Calculations on CH3 adsorbed on Si-terminated NiSi2(111) precovered with 5.2 CH3 per nm² (1.15 nm² cell) with rev-vdW-DF2 (remark: this method missed its lab check on clean surfaces) yield a surface binding energy of the adsorbate, E_b (negative if bound) of -2.43 eV and a shift in adsorption energy vs. the clean surface (positive if weaker) of 0.28 eV.
With optB88-vdW//rev-vdW-DF2, we obtain for Al(CH3)3 adsorbed on Ru(10-15) already carrying 7.4 CH3 adsorbates per square nanometre (1.35 nm² cell) (remark: the same calculation in rev-vdW-DF2 missed its lab check on clean surfaces; a bond is so stretched that an adsorbate may be little more than its pieces; the layer rearranges into a higher form than its reference, and a lower one may exist; an adsorbed state may be short-lived) a surface binding energy of the adsorbate, E_b (negative if bound) of -0.97 eV.
With RPBE//rev-vdW-DF2, we obtain for Si3H8 adsorbed on Si-terminated MnP-type RhSi(011) (axes b < a < c) precovered with 4.4 CH2CHCH2 per nm² (1.58 nm² cell) (remark: the same calculation in rev-vdW-DF2 missed its lab check on clean surfaces) a surface binding energy of the adsorbate, E_b (negative if bound) of 0.49 eV.
Calculations on CH3 adsorbed on the Ir-precovered (15.6 nm⁻²), Al/Ir-terminated (110) surface of IrAl (1.02 nm² cell) with RPBE//rev-vdW-DF2 (remark: the same calculation in rev-vdW-DF2 missed its lab check on clean surfaces; an adsorbed state may be short-lived) yield a surface binding energy of the adsorbate, E_b (negative if bound) of -2.00 eV and a shift in adsorption energy vs. the clean surface (positive if weaker) of -0.43 eV.
Calculations on AlH(CH3)2 on Cp-covered Al3Sc(111) (mixed Al/Sc termination, initially 3.0 Cp ligands per nm²) (2.03 nm² cell) with rev-vdW-DF2 (remark: this method missed its lab check on clean surfaces; the surface itself rearranges; may include a further rebuilding of the surface) yield a surface binding energy of the adsorbate, E_b (negative if bound) of -1.28 eV.
With r2SCAN+rVV10, we obtain for adsorbed N2 on bare Al(111) (coverage 0.91 per nm², intact) (remark: this method missed its lab check) an adsorption energy, negative when adsorption is favourable of -0.08 eV.
With HSE06-D3//r2SCAN+rVV10, we obtain for W(CO)6 adsorbed on the clean m-HfO2(001) surface (coverage 0.95 per nm², intact) (remark: not checked against measurements; the surface is metastable, as it has a lower form; a bond of the surface opens) an adsorption energy, negative when adsorption is favourable of -2.59 eV.
Calculations on F2 adsorbed on hydroxylated β-Ga2O3(010), with 5.8 terminal OH and 5.8 bridging OH per nm² (coverage 0.73 per nm², intact) with RPBE-D3//r2SCAN+rVV10 (remark: not checked against measurements; partly dissociated, with a bond stretched by over 18%; at best metastable, as a reacted form is lower in r2SCAN+rVV10) yield an adsorption energy, negative when adsorption is favourable of -0.49 eV.
Calculations on BCl3 adsorbed on the clean m-WO3(001) surface (coverage 0.92 per nm², intact) with HSE06-D3//r2SCAN+rVV10 (remark: not checked against measurements) yield an adsorption energy, negative when adsorption is favourable of -0.90 eV.
Calculations on SiH2Cl2 adsorbed at 4.8 CH3 nm⁻² precoverage on the Si-terminated tetragonal WSi2(112) surface (1.24 nm² cell) with rev-vdW-DF2 (remark: this method missed its lab check on clean surfaces) yield a surface binding energy of the adsorbate, E_b (negative if bound) of -0.26 eV and a shift in adsorption energy vs. the clean surface (positive if weaker) of 0.12 eV.
With RPBE//rev-vdW-DF2, we obtain for Al(CH3)3 adsorbed on Al/Rh-terminated RhAl(110) precovered with 5.9 Cl per nm² (1.01 nm² cell) (remark: the same calculation in rev-vdW-DF2 missed its lab check on clean surfaces; the layer rearranges into a higher form than its reference, and a lower one may exist) a surface binding energy of the adsorbate, E_b (negative if bound) of 0.85 eV and a shift in adsorption energy vs. the clean surface (positive if weaker) of 1.27 eV.
With RPBE//rev-vdW-DF2, we obtain for MoF6 on Mo(321) with 10.8 preadsorbed F atoms per nm² (1.11 nm² cell) (remark: the same calculation in rev-vdW-DF2 missed its lab check on clean surfaces; it may split as it lands) a surface binding energy of the adsorbate, E_b (negative if bound) of 0.36 eV.
With r2SCAN+rVV10//rev-vdW-DF2, we obtain for cyclo[CH2CH2CH2CH2CH2CH2] adsorbed on Ir(100) (remark: the same calculation in rev-vdW-DF2 missed its lab check) a surface binding energy of the adsorbate, E_b (negative if bound) of -0.92 eV and a formation energy (reference species: CH4(g), H2(g)) of 3.43 eV.
Calculations on Rh(acac)3 on the H-covered Rh(211) surface (H coverage 10.1 nm⁻²) (1.78 nm² cell, acac: acetylacetonate) with r2SCAN+rVV10//rev-vdW-DF2 (remark: the same calculation in rev-vdW-DF2 missed its lab check on clean surfaces; the slab's lower magnetic state isn't used) yield a surface binding energy of the adsorbate, E_b (negative if bound) of -2.85 eV and a shift in adsorption energy vs. the clean surface (positive if weaker) of 0.63 eV.
Calculations on ZrCp(NMe2)3 adsorbed on bare Si0.5Ge0.5(100), with buckled dimers (p(2×2)) (coverage 0.82 per nm², intact) with r2SCAN+rVV10 (remark: this method missed its lab check; partly dissociated, with a bond stretched by over 18%; one random arrangement of the alloy) yield an adsorption energy, negative when adsorption is favourable of -3.32 eV.
With HSE06-D3//r2SCAN+rVV10, we obtain for GaEt3 adsorbed on fluorinated bixbyite Y2O3(111), with 3.1 bridging F per nm² (coverage 0.52 per nm², intact) (remark: not checked against measurements) an adsorption energy, negative when adsorption is favourable of -2.14 eV.